| Formula | Symmetry | System | Theory | Remark | Result |
|---|---|---|---|---|---|
| rhombohedral Cu4P2Sc(11-20) slab | R-3m | 9.8 Å thick film | LDA | - | DOS near E_F (about ±0.2 eV) 0.302 states/eV per atom |
| monoclinic AgMo7 | C2/m | neutral molybdenum vacancy (site 2 of 4), 32-atom cell, Ag-rich growth conditions | WC | doubtful: it includes the strain energy of another functional's geometry | ΔE_f 2.57 eV |
| tetragonal CaCu3La2 | P4/mmm | - | PBEsol | - | formation energy per atom -0.07 eV/atom |
| tetragonal Ni8Pt | I4/mmm | - | HSE06 | - | net spin moment 0.80 Bohr magnetons per atom |
| monoclinic Co2FeMnNi6 | P21/m | - | r2SCAN | - | Fe–neighbour distance averaged over the 12 closest atoms 2.495 Å; Co–neighbour distance averaged over the 12 closest atoms 2.485 Å |
| cubic AlHfO6Sr2 | Fm-3m | zirconium substitutional on strontium, site fraction 1/8 | r2SCAN | doubtful: a label or description may not fit the structure that was computed | ⟨d_NN⟩ (dopant site, 12-fold coordination) 2.653 Å |
| monoclinic Al8As7B2P2Sb | Pm | - | r2SCAN | - | volume per atom 21.2 A^3/atom |
| rhombohedral Al3As2Ga2Sb3(11-20) slab | R3m | 4.2 Å thick film | r2SCAN | - | VBM depth below vacuum 5.43 eV |
| CuMnBiSe3 | P21/m | - | HSE06 | not the ground state | largest on-site spin moment 4.561 Bohr magnetons |
| MgNi2Si2 | - | thin (100)-oriented layer, slab thickness of about 11 Å, indexed in the ordered cell, Mg atoms nearest the surface replaced with In | HSE06 | - | calculated E_gap 0.00 eV |
| hexagonal CaLaMg6 | P-6m2 | lead substitutional on magnesium (site 1 of 2), site fraction 1/36 | PBEsol | - | energy of substitution -0.90 eV |
| tetragonal Br2K2ORb2 | I4/mmm | - | MACE-MPA-0 (machine-learned potential) | - | lowest zone-center optical phonon frequency (negative if imaginary) 42.84 cm^-1 |
| monoclinic MoN3Y | C2/c | - | r2SCAN | - | onset of the high-absorption region (α ≥ 10/μm) 2.644 eV; optical reflectivity at a wavelength of 589 nm 27.59 %; RI at 589 nm 3.213; 589 nm extinction coefficient 0.000; RI at 193 nm 2.147; 193 nm extinction coefficient 1.638 |
| C2F3Sc4 | - | phosphorus substitutional on carbon in a sheet, site fraction 1/8 | r2SCAN-L | doubtful | electron work function 3.58 eV |
| L11-ordered AuCu(10-10) slab | - | 12.2 Å thick film | r2SCAN | - | electron work function 4.85 eV |
| rhombohedral Ag5Al3(11-20) slab | R3m | 7.3 Å thick film | HISS | - | calculated E_gap 0.00 eV |
| monoclinic Cd4S6SeZn3 | C2 | mid pair | HSE06 | - | cell length a 5.699 Å; unit cell dimension b 40.44 Å; lattice parameter c 5.699 Å; d_min(Se–Se) 5.785 Å |
| monoclinic In2MnNiO6(010) slab | P21/c | 5.3 Å thick film | PBEsol+U | - | net spin moment 0.50 Bohr magnetons per atom |
| rhombohedral Br6K3La(11-20) slab | R-3 | 8.2 Å thick film | SOGGA | - | E_vac − E_CBM 2.24 eV |
| trigonal AuBiInNi3(11-20) slab | P3m1 | 6.6 Å thick film | HSE06 | doubtful: it includes the strain energy of another functional's geometry | E_surf 0.92 J/m^2 |
| tetragonal BeTe2Zn(110) slab | I-42d | 10.3 Å thick film | WC | - | E_vac − E_CBM 3.28 eV |
| Ir2MgZn6 | - | thin (11-20)-oriented layer, ~7 Å thick ({10-10} of the parent hexagonal lattice), outermost Zn replaced by Ag | HSE06 | - | DOS near E_F (about ±0.2 eV) 0.335 states/eV per atom |
| tetragonal GeRh2SiSr2 | P4mm | neutral strontium vacancy (next to 4 Rh and 4 Si), relative to the pure elements, supercell of 24 atoms | r2SCAN | - | ΔE_f 2.59 eV |
| Ga8P7As | Fmm2 | neutral P vacancy (site 2 of 3), 32-atom cell | r2SCAN | - | mean outward displacement of first-shell atoms from the defect site -0.145 Å; maximum atomic displacement in the host lattice 0.703 Å |